First-principles data

molybdenum tungsten oxide (MoW<sub>3</sub>O<sub>8</sub>) (#221) | DFT (r2SCAN) (remark: doubtful: the cell and its end members may not have kept one structure) | MoO<sub>2</sub>–WO<sub>2</sub> mixing energy (Fm-3m endmembers as reference) -222.2 meV atom⁻¹
molybdenum tungsten oxide (MoWO<sub>4</sub>) (#123) | DFT (PBEsol) (remark: doubtful: the cell and its end members may not have kept one structure) | MoO<sub>2</sub>–WO<sub>2</sub> mixing energy (Fm-3m endmembers as reference) -58.58 meV atom⁻¹